## CK₂La₂O₁₂Si₃ (No. 6)
GGA-PBEsol results
average distance from C to its 3 nearest neighbors: 1.302 angstrom
average distance from Si to its 3 nearest neighbors: 1.582 angstrom